Simulation summary

According to HSE06 on r2SCAN geometries, a Zn atom (bonded to 4 O; 3.19 Å from the defect) at interstitial H (charge +1; as a hydroxyl; nearest metals Ga at 2.3 Å, In at 2.5 Å, In at 2.8 Å, In at 3.1 Å and Zn at 3.2 Å) in amorphous InGaZnO4 cooled from the melt at 3 K/ps (remark: such values missed their lab check; a learned potential made the glass) has a quadrupole coupling C_Q of ⁶⁷Zn of -32.5 MHz.

According to transition-state theory on HSE06-D3(BJ)//r2SCAN+rVV10, the reaction SiHCl3(g) → SiHCl2* + Cl* (dissociative adsorption; SiHCl2 goes to the Ge atom and Cl to the Si atom) at two neighbouring rebonded atoms at a step's foot (bare Si and bare Ge) on otherwise H-saturated Si(001)(2×1) containing rebonded SB steps (4.73 nm² surface cell) (remark: r2SCAN+rVV10 missed its lab check on barriers) has a log10 of the rate of crossing the barrier in s⁻¹ (from the gas at 1 Torr, per free site, 400 °C) of 3.7, a log10 of the rate of crossing the barrier in s⁻¹ (from the gas at 1 Torr, per free site, 600 °C) of 3.3, a log10 of the rate of crossing the barrier in s⁻¹ (from the gas at 1 Torr, per free site, 800 °C) of 3.0, a log10 of the rate of crossing the barrier in s⁻¹ (from the gas at 1 Torr, per free site, 1000 °C) of 2.9, a log10 of the rate constant of crossing the barrier in s⁻¹ (from the adsorbed state, 400 °C) of 10.3 and a log10 of the rate constant of crossing the barrier in s⁻¹ (from the adsorbed state, 600 °C) of 10.7.

According to ωB97M-V//ωB97X-D3(BJ), the gas-phase dissociative ionization e⁻ + TeH(iPr) → TeH + iPr⁺ + 2 e⁻ (remark: not checked against measurements) has a thermochemical threshold energy at 0 K of 9.25 eV.

At the HSE06-D3(BJ)//r2SCAN+rVV10 level, the reaction SiHCl3(g) + H* → SiHCl2* + HCl(g) (exchange with a surface group; the two bonds swap partners) at a surface Si atom on Si(110):H (1.25 nm² surface cell) (remark: not checked against measurements) shows an adsorption energy before reaction (negative if bound) of -0.38 eV, a reaction energy (from the separated reactants to the separated products) of 0.56 eV, a reaction energy (from the separated reactants to the adsorbed products, before desorption) of 0.30 eV and a desorption energy of the gaseous product of 0.25 eV.